Simulation summary

KHI2 (Pmn21) was studied in r2SCANh, of the electrons alone, at long wavelengths, where its birefringence Δn equals 0.274 and its index of refraction equals 1.693.
Within r2SCANh, of the electrons alone, at long wavelengths, Sr3Ga2As4 (C2/c) is found to have a birefringence Δn of 0.208 and an index of refraction of 2.943.
Na12Sr2Ca(CN2)9 (P-3m1) was studied in r2SCAN, of the electrons alone, at long wavelengths, where its birefringence Δn equals 0.066 and its index of refraction equals 1.690.
Sr4As2O (I4/mmm) was studied in r2SCANh, of the electrons alone, at long wavelengths, where its birefringence Δn equals 0.077 and its index of refraction equals 2.528.
Within HSE06, of the electrons alone, at long wavelengths, LiAgTiO3 (R3c) is found to have a birefringence Δn of 0.159 and an index of refraction of 2.131.
TeSe4 (Cc) was studied in r2SCAN, of the electrons alone, at long wavelengths, where its birefringence Δn equals 1.041 and its index of refraction equals 3.215.
NaVO3 (R3c) was studied in r2SCAN, of the electrons alone, at long wavelengths, where its birefringence Δn equals 0.325 and its index of refraction equals 2.263. When NaVO3 (β, metamunirite, Pnma) is measured, the refractive index is 1.78 (at 589 nm, least principal value).
BaPbTi2O6 (R3m) was studied in r2SCANh, of the electrons alone, at long wavelengths, where its birefringence Δn equals 0.142 and its index of refraction equals 2.368.
Within r2SCANh, of the electrons alone, at long wavelengths, CuScS2 (P3m1) is found to have a birefringence Δn of 0.008 and an index of refraction of 2.840.
Within r2SCAN+U, of the electrons alone, at long wavelengths, GaVO4 (C2/m) is found to have a birefringence Δn of 0.048 and an index of refraction of 2.032.
Within r2SCAN, of the electrons alone, at long wavelengths, GaTaO4 (Cmmm) is found to have a birefringence Δn of 0.295 and an index of refraction of 2.163.
zinc-blende GaAs (F-43m) was studied in HSE06+D3, of the electrons alone, at long wavelengths, where its birefringence Δn equals 0.000 and its index of refraction equals 3.241. In the lab, it shows a refractive index of 3.3 (zincblende, 300 K).
Within HSEsol, of the electrons alone, at long wavelengths, wurtzite BAs is found to have a birefringence Δn of 0.088 and an index of refraction of 2.962. When BAs (zincblende, F-43m) is measured, the refractive index is 3.04 (at 908 nm).
Within r2SCAN, of the electrons alone, at long wavelengths, 27R-SiC (R3m) is found to have a birefringence Δn of 0.046 and an index of refraction of 2.572. In experiments on SiC (phase not stated), the size of the birefringence is 0.043 (visible). In experiments on SiC (β (cubic)), the refractive index is 2.63 (at 671 nm, approximate).
WO3 (P21/c) was studied in r2SCAN, of the electrons alone, at long wavelengths, where its birefringence Δn equals 0.314 and its index of refraction equals 2.289. Experiment gives WO3 (phase not stated) a refractive index of 2.2 (film, at 500 nm, effective index, CVD at 400 C on Si(111), as-deposited, ellipsometry).
Within r2SCAN, of the electrons alone, at long wavelengths, Al3O3(PO4) (P31m) is found to have a birefringence Δn of 0.029 and an index of refraction of 1.581.